tin(IV) fluoride [I4/mmm, no. 139], 2D sheet, 2L; r²SCAN+D3(BJ) (remark: doubtful); out-of-plane distance between the outermost atoms: 7.650 Å; mean interlayer distance: 3.893 Å
GeIn$_{2}$Te$_{4}$, Cl atom occupying a Te lattice site (6-fold site) in a sheet, with 6.25% chlorine; DFT-r2SCAN; out-of-plane distance between the outermost atoms: 10.67 Å; average bond length at the dopant site (6 nearest neighbors): 3.149 Å; per-atom area change ΔA/A$_{0}$: 0.074 %
AlGa5Se6, neutral Se-on-Ga antisite (site 3 of 3) in a sheet, 36-atom cell; DFT-PBE; out-of-plane distance between the outermost atoms: 5.537 Å; average nearest-neighbor outward relaxation at the defect site: 0.214 Å; maximum change in position of a host atom: 0.673 Å
lead(II) bromide, Sb atom occupying a Pb lattice site in a sheet, with 11.1% antimony; DFT-PBE; out-of-plane distance between the outermost atoms: 3.311 Å; average bond length at the dopant site (6 nearest neighbors): 2.947 Å; per-atom area change ΔA/A$_{0}$: 1.484 %
calcium fluoride, film with its surfaces parallel to the (111) planes, thickness ≈ 13 Å, H substituted for the outermost F; DFT-PBE; out-of-plane distance between the outermost atoms: 11.22 Å; substituent–host nearest-neighbor distance in the film: 2.403 Å
Bi$_{3}$SbTe$_{6}$, neutral vacant Te site (site 1 of 6) in a sheet, 20-atom supercell; DFT-PBE; out-of-plane distance between the outermost atoms: 7.531 Å; average nearest-neighbor outward relaxation at the defect site: -0.061 Å; maximum change in position of a host atom: 0.223 Å
Zr$_{4}$N$_{4}$Cl$_{3}$Br, neutral Br-on-Cl antisite (site 2 of 2) in a sheet, 36-atom supercell; DFT-r2SCAN; out-of-plane distance between the outermost atoms: 5.830 Å; average nearest-neighbor outward relaxation at the defect site: 0.005 Å; maximum change in position of a host atom: 0.036 Å
tungsten disulfide, neutral vacant S site in a sheet, 36-atom supercell; DFT-PBE; out-of-plane distance between the outermost atoms: 3.260 Å; average nearest-neighbor outward relaxation at the defect site: -0.021 Å; maximum change in position of a host atom: 0.093 Å
SbRhS$_{4}$, Bi atom occupying a S lattice site (next to 3 Rh) in a sheet, with 4.17% bismuth; DFT-PBEsol; out-of-plane distance between the outermost atoms: 3.521 Å; average bond length at the dopant site (3 nearest neighbors): 2.731 Å; per-atom area change ΔA/A$_{0}$: -1.685 %
CuSnO2, Ag substituting for Cu in a sheet, 25% Ag; DFT-PBE; out-of-plane distance between the outermost atoms: 2.336 Å; average bond length at the dopant site (4 nearest neighbors): 2.309 Å; per-atom area change ΔA/A$_{0}$: 1.720 %
TiSTe, neutral vacant Ti site in a sheet, supercell of 36 atoms at an in-plane biaxial strain of +1%; DFT-PBE; out-of-plane distance between the outermost atoms: 3.122 Å; average nearest-neighbor outward relaxation at the defect site: 0.084 Å; maximum change in position of a host atom: 0.156 Å
Ga$_{2}$TeSe, Cd atom occupying a Ga lattice site (next to 1 Ga and 3 Te) in a sheet, with 25% cadmium; DFT-r2SCAN; out-of-plane distance between the outermost atoms: 5.461 Å; average bond length at the dopant site (4 nearest neighbors): 2.772 Å; per-atom area change ΔA/A$_{0}$: -2.450 %
MnNiCl$_{4}$, In atom occupying a Mn lattice site in a sheet, with 16.7% indium; DFT-PBEsol; out-of-plane distance between the outermost atoms: 2.772 Å; average bond length at the dopant site (6 nearest neighbors): 2.516 Å; per-atom area change ΔA/A$_{0}$: 0.913 %
BiSb$_{3}$S$_{3}$Te$_{3}$, neutral Bi-on-Te antisite (site 2 of 3) in a sheet, 20-atom supercell; DFT-PBE; out-of-plane distance between the outermost atoms: 7.238 Å; average nearest-neighbor outward relaxation at the defect site: -0.124 Å; maximum change in position of a host atom: 0.256 Å
AsSbSTe$_{2}$, neutral S-on-As antisite in a sheet, supercell of 35 atoms at an in-plane biaxial strain of +1.5%; DFT-PBEsol; out-of-plane distance between the outermost atoms: 7.014 Å; average nearest-neighbor outward relaxation at the defect site: 0.093 Å; maximum change in position of a host atom: 0.490 Å
ScHO$_{2}$ [Cmc2$_{1}$, no. 36], 2D sheet, 1 layer thick; rev-vdW-DF2; out-of-plane distance between the outermost atoms: 6.323 Å; lattice parameter along the a axis: 3.270 Å; b lattice parameter: 4.005 Å
GeAsSe, Ga atom occupying a Ge lattice site (site 1 of 2) in a sheet, with 12.5% gallium; DFT-PBEsol; out-of-plane distance between the outermost atoms: 3.485 Å; average bond length at the dopant site (4 nearest neighbors): 2.449 Å; per-atom area change ΔA/A$_{0}$: 0.092 %
GeBi2Te4, neutral Ge vacancy in a sheet, under +1% of biaxial strain in its plane, 28-atom cell; DFT-PBEsol; out-of-plane distance between the outermost atoms: 10.89 Å; average nearest-neighbor outward relaxation at the defect site: -0.198 Å; maximum change in position of a host atom: 0.218 Å
PbSi$_{3}$C$_{3}$Sn, neutral Si-on-C antisite (site 2 of 3) in a sheet, 32-atom supercell; DFT-PBEsol; out-of-plane distance between the outermost atoms: 10.97 Å; average nearest-neighbor outward relaxation at the defect site: 0.321 Å; maximum change in position of a host atom: 0.393 Å
HfTi$_{2}$Se$_{6}$, neutral vacant Ti site in a sheet, 36-atom supercell; DFT-PBEsol; out-of-plane distance between the outermost atoms: 3.141 Å; average nearest-neighbor outward relaxation at the defect site: 0.075 Å; maximum change in position of a host atom: 0.091 Å
molybdenum dibromide dioxide, Cl atom occupying an O lattice site (site 2 of 2) in a sheet, with 12.5% chlorine; DFT-PBE; out-of-plane distance between the outermost atoms: 4.908 Å; mean nearest-neighbor distance d$_{NN}$ of the dopant site: 2.501 Å; per-atom area change ΔA/A$_{0}$: 3.135 %
bismuth(III) selenide, Sb atom occupying a Se lattice site (3-fold site) in a sheet, with 16.7% antimony; DFT-PBEsol; out-of-plane distance between the outermost atoms: 7.404 Å; average bond length at the dopant site (3 nearest neighbors): 3.053 Å; per-atom area change ΔA/A$_{0}$: -0.915 %
Bi$_{2}$Sb$_{2}$SeTe$_{5}$, neutral Se-on-Bi antisite (next to 1 Se and 5 Te) in a sheet, 20-atom supercell; DFT-PBEsol; out-of-plane distance between the outermost atoms: 7.368 Å; average nearest-neighbor outward relaxation at the defect site: 0.063 Å; maximum change in position of a host atom: 0.728 Å